Substitutional gallium on the magnesium site (GaMg) in Mg$_2$ZrO$_4$ [I4$_1$/amd, no. 141] (1 out of 8) was studied in DFT-r2SCAN, where its a equals 6.117 Å, its c-axis length equals 8.661 Å, its average distance from the dopant site to its 6 nearest neighbors equals 2.069 Å and its change in average atomic volume equals 0.724 %.
Se substituting for S (next to 1 Ca and 3 Mo) in CaMo6S8 [R-3] (1 in 16) was studied in DFT-r2SCAN, where its a equals 9.247 Å, its c-axis length equals 11.46 Å, its average distance from the dopant site to its 4 nearest neighbors equals 2.577 Å and its change in average atomic volume equals 0.785 %.
A slab cut parallel to the (001) plane of PtN$_2$ (approximately 12 Å thick) was studied in DFT-PBEsol, where its a equals 4.800 Å, its unit-cell parameter b equals 4.800 Å, its mean nearest-neighbour distance equals 1.589 Å and its geometric thickness (center to center of the outermost atoms) equals 10.46 Å.
Within r2SCAN+D3(BJ), substitutional aluminum on the gallium site (AlGa) (site 3 of 4) in Ga$_4$TeSe$_3$ [Pmn2$_1$, no. 31] (1 out of 16) is found to have an a of 3.840 Å, a c-axis length of 6.633 Å, an average distance from the dopant site to its 4 nearest neighbors of 2.452 Å and a change in average atomic volume of 0.066 %.
Substitutional iron on the nickel site (FeNi) in Rb$_2$Co$_2$NiS$_4$ [Fmmm, no. 69] (1 out of 4) was studied in DFT-HSE06, where its a equals 5.877 Å, its unit-cell parameter b equals 9.940 Å, its c-axis length equals 14.22 Å, its average distance from the dopant site to its 4 nearest neighbors equals 2.250 Å and its change in average atomic volume equals 0.448 %.
Within DFT-r2SCAN, BiSbTe [Pnma, no. 62] is found to have an a of 8.569 Å, a unit-cell parameter b of 4.269 Å and a c-axis length of 11.39 Å.
Substitutional lead on the aluminum site (PbAl) in Zr$_5$AlC$_2$ [P$\bar{6}$m2, no. 187] (1 out of 4) was studied in DFT-r2SCAN, where its a equals 3.315 Å, its c-axis length equals 15.35 Å, its average distance from the dopant site to its 12 nearest neighbors equals 3.212 Å and its change in average atomic volume equals 0.829 %.
TaW$_3$S$_7$Te [P1, no. 1] was studied in r2SCAN+D3(BJ), where its a equals 3.255 Å, its unit-cell parameter b equals 5.625 Å and its c-axis length equals 12.99 Å.
Y substituting for Sc in Sc2RhGa8 [Cmmm] (1 in 6) was studied in DFT-r2SCAN, where its a equals 5.874 Å, its unit-cell parameter b equals 5.923 Å, its c-axis length equals 10.80 Å, its average distance from the dopant site to its 12 nearest neighbors equals 2.963 Å and its change in average atomic volume equals 1.587 %.
Within DFT-r2SCAN, Ta substituting for Sc in Mg2ScPd [Cmcm] (1 in 6) is found to have an a of 3.571 Å, a unit-cell parameter b of 10.30 Å, a c-axis length of 8.618 Å, an average distance from the dopant site to its 13 nearest neighbors of 3.111 Å and a change in average atomic volume of -1.615 %.
Within DFT-r2SCAN, GaB$_5$P$_6$ [P1, no. 1] is found to have an a of 3.281 Å, a unit-cell parameter b of 5.484 Å and a c-axis length of 8.791 Å.
Substitutional tin on the cadmium site (SnCd) in Ba$_2$Cd [I4/mmm, no. 139] (1 out of 9) was studied in DFT-r2SCAN, where its a equals 4.294 Å, its c-axis length equals 15.47 Å, its average distance from the dopant site to its 8 nearest neighbors equals 3.585 Å and its change in average atomic volume equals 0.414 %.
Within DFT-r2SCAN, La$_{10}$Sn$_4$O$_3$ [I4/mmm, no. 139] is found to have an a of 5.010 Å and a c-axis length of 37.22 Å.
Within DFT-r2SCAN, Ni substituting for Al in Ti3AlC2 [P63/mmc] (1 in 8) is found to have an a of 3.062 Å, a c-axis length of 18.59 Å, an average distance from the dopant site to its 12 nearest neighbors of 2.954 Å and a change in average atomic volume of -0.705 %.
Substitutional aluminum on the gallium site (AlGa) (6-fold site) in Y$_3$Cu$_2$Ga$_9$ [C2/m, no. 12] (1 out of 18) was studied in DFT-r2SCAN (remark: doubtful: the cells may differ in a second way, such as a distortion that only some of them made, so their differences needn't come from the stated change), where its a equals 12.82 Å, its unit-cell parameter b equals 9.907 Å, its c-axis length equals 4.159 Å, its average distance from the dopant site to its 6 nearest neighbors equals 2.660 Å and its change in average atomic volume equals 0.304 %.
Within DFT-r2SCAN, B substituting for Si (site 1 of 2) in CuInSi2O6 [R3] (1 in 8) is found to have an a of 4.829 Å, a c-axis length of 14.56 Å, an average distance from the dopant site to its 6 nearest neighbors of 2.088 Å and a change in average atomic volume of 0.264 %.